DFT results

r²SCAN run on melt-quenched amorphous InGaZnO4 (quench rate 270 K/ps), Ga atom (bonded to 4 O; 3.78 Å from the defect) at an O vacancy (charge +2; the missing O was bonded to 1 In, 1 Ga and 1 Zn; nearest metals Zn at 2.0 Å, In at 2.3 Å, Ga at 2.5 Å, Zn at 3.1 Å and In at 3.3 Å) (remark: not checked against measurements; a learned potential made the glass; without the cell's charged background, about 0.2 eV higher per unit of positive charge; with the core hole its sign may differ) finished: Ga 1s binding energy shift in the initial-state approximation, relative to the Ga mean in the pristine film = 0.03 eV, ΔEB(Ga 1s, initial state) with respect to the same site in the defect-free cell = 0.16 eV